Simulation summary

HSE run on Ca2V2O7 in C2/m, (110) surface, 11.2 Å film finished: ionization potential = 7.82 eV
r²SCAN run on orthorhombic YGe₃ in Cmcm, (110) slab, slab thickness = 11.8 Å finished: mean distance to the nearest neighbour = 2.584 Å, distance between the film's outermost nuclei = 10.75 Å, shortest distance between two atoms = 2.441 Å
r²SCAN+SOC run on orthorhombic ZrMoSi in Pnma, (010) slab, slab thickness = 3.5 Å finished: work function = 3.78 eV
MS0 run on orthorhombic NbRh in Pmma, Au(Rh) defect (site 1 of 2), 1 out of 12 finished: density of states within about 0.4 eV of the Fermi level = 0.815 states/eV per atom
r²SCAN+rVV10 run on 6R-tantalum disulfide, Mn(Ta) defect (site 1 of 2), 1 out of 8 (remark: doubtful) finished: spin polarisation near the Fermi level = 1.04 %, net spin moment of the cell = 5.826 μB
LDA run on tetragonal BaIn₂Ir₄Sn₄ in I4̄2m, (100) slab, slab thickness = 10.6 Å (remark: doubtful: it includes the strain energy of another functional's geometry) finished: surface energy = 2.00 J/m2
GGA-PBEsol run on monoclinic Ba₈Pt₃Pd₂ in C2/m (remark: without LO-TO splitting) finished: highest zone-center phonon = 118 cm-1
HSE run on PdNi4, (110) film, about 9 Å thick ({100} on the underlying cubic axes), with Fe for the outermost Pd (remark: doubtful: the run may have ended in a false, metastable or unconverged electronic or spin state) finished: magnetic moment = 1.02 μB/atom